PET-OMAD-S (machine-learned potential) predicts that Vac$_\text{S}^{0}$ (site 3 of 3) in NbPtS$_3$Se in Pm, No. 6 (pure-element reservoirs, 24-atom supercell) (remark: doubtful: it includes the strain energy of another functional's geometry) has a formation enthalpy of 1.43 eV.